DFT results

CHC(O)CCHCO* on Ir(100) | rev-vdW-DF2 | d(C_ads–Ir_surf), shortest 2.03 Å | length of the C–H bond in the adsorbed state 1.10 Å | longest intra-adsorbate C-C bond length 1.51 Å | length of the C–O bond in the adsorbed state 1.22 Å